First-principles data

Within DFT-PBEsol, the (001) surface plane of orthorhombic Al1 Y1 [Cmcm, orthorhombic] (8.8 Å film) is found to have a mean nearest-neighbour distance of 2.890 Å, a slab thickness between the outermost nuclei of 6.718 Å and a shortest interatomic contact of 2.706 Å.